formula & symmetry & case & theory & result \\
\hline
filled skutterudite Pt$_4$ThGe$_{12}$ & - & substitutional silver on the platinum site, 1 out of 8 & r2SCAN meta-GGA & a-axis lattice constant 8.649 Å; average bond length at the dopant site (6 nearest neighbors) 2.581 Å; change in cell volume per atom 0.737 % \\
Ti5Mo2C7 & R-3m & V substituting for Ti (site 1 of 3), 6.67% V & r2SCAN meta-GGA & a-axis lattice constant 3.053 Å; lattice constant c 52.66 Å; average bond length at the dopant site (6 nearest neighbors) 2.128 Å; change in cell volume per atom -0.559 % \\
Zn3Ga2Se6 & R3 & As substituting for Se (site 1 of 4), 1 in 18 & r2SCAN meta-GGA & a-axis lattice constant 6.841 Å; lattice constant c 19.44 Å; average bond length at the dopant site (4 nearest neighbors) 2.412 Å; change in cell volume per atom -0.376 % \\
ScGe$_3$ & P6$_3$/mmc, #194 & - & r2SCAN meta-GGA & a-axis lattice constant 5.682 Å; lattice constant c 5.264 Å; ρ 5.932 g cm⁻³; average nearest-neighbor distance 2.804 Å; average distance between Ge and its 12 nearest neighbours 2.969 Å \\